AgGaAl2Sb2Te2 [#115]
functional: r²SCAN
electronic permittivity by r2SCAN: 9.70

LiCdBSe3 [#9]
functional: r²SCAN
electronic permittivity by r2SCAN: 5.95

SiO(SeO3) [#62]
functional: r²SCAN
electronic permittivity by r2SCAN: 2.76

CsYP2Se6 [P312]
functional: r²SCAN
electronic permittivity by r2SCAN: 4.53